DFT results

Ti2V3Rh [R-3m] / WC / N(E) within ~0.2 eV of E_F: 0.665 states/eV per atom